{"compound": "InGaZnO4:Ta (R3m) at a doping concentration of 7.7×10²⁰ cm⁻³ (6.25% of In replaced)", "system": "Ga and Zn on separate crystal planes, periodically arranged neutral dopants, cell fixed to the undoped r2SCAN one, spin-orbit interaction omitted", "method": "TASK on r²SCAN geometries", "remark": "the same calculation in HSE06 missed its lab check", "optical bandgap increase with EF raised rigidly in the undoped host bands to give the same electron count [eV]": 1.362, "rigid-band electron optical effective mass of the undoped host at equal carrier density [m₀]": 0.507, "unscreened ħω_p (undoped host, rigid bands, same electron concentration) [eV]": 2.04}
{"compound": "clean W(110)", "system": "reaction MoCl5 → MoCl4* + Cl* at a full inhibitor layer of pentanenitrile (bound by BuCN → C5H8N* + ½ H2; 2.7 per nm²), less one molecule per cell,, supercell area of 1.48 nm²", "method": "r²SCAN+rVV10", "remark": "not checked against measurements; from a constrained structure, not a true saddle", "transition-state energy relative to the separated reactants [eV]": -4.99, "shift of the transition-state energy by the inhibitor, inhibited less uninhibited surface, each at its best site [eV]": 1.77}
{"compound": "short-circuited Ru(0001)/Hf0.5Zr0.5O2(111)/Ru(0001) capacitor with a polar Pca2_1 film", "system": "6 cation planes thick, ordered alloy, hcp Ru strained to fit the film, abrupt single-domain model, polarization counted from cubic fluorite, with 1/4 O removed for each outermost cation at its top interface, polarized toward the top interface, at the interface that the polarization points away from", "method": "r²SCAN+rVV10", "remark": "not checked against measurements", "2D density of Hf(film)···Ru(electrode) close contacts [per nm²]": 15.5, "minimum d(Hf–Ru) across the interface (film Hf, electrode Ru) [Å]": 3.00, "avg. contact length, film Hf to electrode Ru [Å]": 3.43}
{"compound": "Cl_O substitutional defect in an Mo(110)/amorphous Al2O3/Mo(110) metal-insulator-metal stack", "system": "site coordinated to 1 Al and 3 Mo, 1.8 Å from the electrode's surface plane at interface 1, 8.9×10¹³ cm⁻²", "method": "HSE", "remark": "one site in one model; includes another atom's leaving its site; includes a wider rearrangement of the stack; not checked against measurements", "E^f at EF of the metal electrode, vs. Cl2 and O2 molecules [eV]": 2.91}
{"compound": "SiH2(NEt2)2 adsorbed on α-cristobalite SiO2(101) with 2.4 OSiMe3 and 2.4 OH per nm²", "system": "coverage 0.61 per nm², intact", "method": "r²SCAN+rVV10", "remark": "one of several forms of this termination", "closest nonbonded H···H contact between adsorbate and surface [Å]": 2.01}
{"compound": "amorphous InGaZnO4 generated with a cooling rate of 3 K/ps", "system": "In atom (with a share of the trapped electrons; neighbours O at 2.14, 2.18 and 2.29 Å; nearest metal In at 2.84 Å; 3.81 Å from the defect) at an O vacancy holding one H (charge -1; as H on metal; the missing O was bonded to 1 In, 1 Ga and 2 Zn; nearest metals Zn at 1.6 Å, Zn at 1.9 Å, Ga at 2.2 Å, In at 2.6 Å and Ga at 3.0 Å)", "method": "r²SCAN", "remark": "such values missed their lab check, which had only other elements; a learned potential made the glass; metals trap two of the electrons, and in HSE06 such forms are almost never as stable as charge +1", "indium-115 quadrupolar coupling C_Q [MHz]": -320, "electric field gradient asymmetry parameter": 0.73}
{"compound": "carbon", "space_group": "Fd-3m", "system": "Al_{C} center, net charge: +1, number of unpaired electrons: 2", "method": "GGA-PBEsol", "remark": "rough, as its spin state depends on the k-points", "minimum aluminum–carbon separation r_min [Å]": 1.76, "bond-stretching force constant k between Al and its nearest C neighbor [eV/Å²]": 28.7, "aluminum–carbon separation for the 2nd through 4th closest neighboring carbon atoms [Å]": 1.81, "Al–C stretching force constant for the 2nd to 4th nearest C atoms [eV/Å²]": 19.9}
{"compound": "amorphous Al2O3 film surface with an areal OH density of 7.2/nm²", "system": "reaction [C6H13S]* + MoCl5 → Cl* + [C6H13S]MoCl4 at a full inhibitor layer of hexanethiol (bound by HexSH + OH* → C6H13S* + H2O; 4.5 per nm²), lateral cell area 1.11 nm², under 10 Pa of gas", "method": "transition-state theory on rev-vdW-DF2//r²SCAN+rVV10", "remark": "not checked against measurements; from a constrained structure, not a true saddle; one patch of a glass that a learned potential made; the slab has a lower form; the top may be a constrained point on the way into the layer; with estimated vibrations", "Arrhenius parameter Ea for the rate constant from the adsorbed state at 400 °C [eV]": 0.86, "log10(k/s⁻¹) from the adsorbed state at 400 °C": 3.9, "log10 of the probability of reaction per gas-surface collision at 400 °C": -10.1}
{"compound": "1T-SnS2 monolayer, free-standing, with one top-side S point vacancy and one Ga atom", "method": "HSE06+rVV10 on r²SCAN+rVV10 geometries", "remark": "the same calculation in r2SCAN+rVV10 missed its lab check", "E_bind at the most favourable binding site, free-atom reference, positive when bound [eV]": 3.14, "relative energy of the permeation transition state (reference: isolated atom) [eV]": -1.56, "energy at the most stable site relative to an adatom on the pristine sheet [eV]": -0.93, "relative energy of the pass-through transition state (zero: adatom on pristine sheet) [eV]": 0.65}
{"compound": "clean Cu2O(111) surface", "system": "ordered monolayer of the thiol C12H23F3S (R-SH → RS* + H*, R = 12,12,12-trifluorododecyl, H* on a surface anion)", "method": "r²SCAN+rVV10 on rev-vdW-DF2 geometries", "remark": "this kind of calculation missed its lab check; a non-stoichiometric surface may be more stable; at one density or more, includes a rearrangement of the surface", "packing density with the lower energy per molecule (2.15 vs. 3.23) [molecules/nm²]": 2.15}
{"compound": "am-Ga2O3", "system": "O atom (bonded to 3 Ga; 3.86 Å from the defect) at interstitial H (charge -1; as a hydroxyl; nearest metals Ga at 2.4 Å, Ga at 2.7 Å, Ga at 2.8 Å, Ga at 2.9 Å and Ga at 3.1 Å)", "method": "r²SCAN", "remark": "not checked against measurements; a learned potential made the glass; metals trap two of the electrons, and in HSE06 such forms are almost never as stable as charge +1; without the cell's charged background, about 0.2 eV higher per unit of positive charge; with the core hole its sign may differ", "initial-state O 1s core-level binding energy shift relative to the O average in the defect-free film [eV]": -0.29, "ΔEB(O 1s, initial state) with respect to the same site in the defect-free cell [eV]": 0.03}
{"compound": "gaseous ReH4⁻", "system": "quintet, anion of: rhenium tetrahydride", "method": "ωB97X-D3(BJ)", "zero-point energy EZP [eV]": 0.548, "lowest harmonic vibrational frequency [1/cm]": 327, "largest harmonic wavenumber [1/cm]": 1830}
{"compound": "H at an interstitial site in amorphous In-Zn oxide (In:Zn = 1:5 at. ratio)", "system": "Fermi level at the conduction band edge, relative to ½H2", "method": "HSE", "remark": "a learned potential made the glass; not checked against measurements", "sample-to-sample standard deviation of the lowest-energy-site formation energy, charge state +1 [eV]": 0.11, "sample-to-sample spread (1σ) in the formation energy at the most stable site for charge -1, taking only the hydride form for charge -1 [eV]": 0.31}
{"compound": "1L-SnSe in the SnS-type phase", "system": "under -2% uniaxial strain along the zigzag direction, armchair lattice constant fixed, relaxed from a polar initial structure", "method": "PBEsol with spin-orbit coupling", "remark": "not checked against measurements; it has no polar well", "calculated E_gap [eV]": 0.40}
{"compound": "hydroxylated m-ZrO2(-111), bridging OH coverage 4.5 nm⁻²", "system": "reaction C4H9O2* + H* → C4H10O2 at a full inhibitor layer of butanal (bound by butanal + H* → C4H9O*; 3.0 per nm²), supercell area of 1.33 nm²", "method": "transition-state theory on r²SCAN+rVV10", "remark": "this method missed its lab check on layers' densities and losses; the reference surface relaxed to a lower form", "log10 k_des (k_des in s⁻¹) for the gaseous product at 250 °C": 1.8}
{"compound": "freestanding (101)-oriented rutile TiO2 (P42/mnm) film 6 cation layers thick", "system": "2×1 slab, coverage of 1 H2O per 50 Å² on each face", "method": "r²SCAN+rVV10", "remark": "not checked against measurements", "expansion (+) or contraction (−) of the 1–2 cation layer spacing relative to bulk (numbering starts at the outermost layer, both faces averaged) [%]": -3.5, "expansion (+) or contraction (−) of the 2–3 cation layer spacing relative to bulk (numbering starts at the outermost layer, both faces averaged) [%]": 2.8, "expansion (+) or contraction (−) of the 3–4 cation layer spacing relative to bulk (numbering starts at the outermost layer, both faces averaged) [%]": -1.9}